Calculated properties

r2SCAN+SOC run on LaZnIn (No. 186), lead-on-indium substitution (Pb_In), on 1 of 8 sublattice sites finished: near-Fermi-level density of states (DOS, window half-width ≈ 0.4 eV) = 0.395 states/eV per atom
optB88-vdW run on Ga7P2Sb5 (No. 8), neutral gallium monovacancy (V_Ga) (site 7 of 7), 42-atom cell, chemical potentials of the pure elements (remark: doubtful: it includes the strain energy of another functional's geometry) finished: formation enthalpy = 2.14 eV